First-principles data

1. bixbyite In2O3 (Ia-3), Se on O's site, charge +4, Se relaxed off the site, like an interstitial beside a vacancy: GGA-PBEsol d(Se–O) for the 2 closest O neighboring Se or its starting site 1.79 Å, Se–O stretching force constant for the 2 nearest O atoms among the neighbors of Se and of its initial site 17.4 eV/Å², closest Se···In contact distance among In atoms adjacent to Se or to its site before relaxation 2.64 Å, k_stretch(Se–In) for the In closest to Se among those adjacent to it or to its initial site 6.0 eV/Å², distance r(Se–In) to the 2nd nearest of the In atoms adjacent to Se or to its site before relaxation 3.03 Å, Se–In stretching force constant for the 2nd nearest In atom among the neighbors of Se and of its initial site 1.8 eV/Å²